First-principles data

## triclinic In2Al4As3Sb3 in #1, P replacing As (next to 3 Al and 1 In), 1 in every 6 substituted
r²SCAN results
calculated largest eigenvalue gap in the neighborhood of the Fermi level: 0.743 eV
calculated electronic gap between occupied and empty levels: 0.743 eV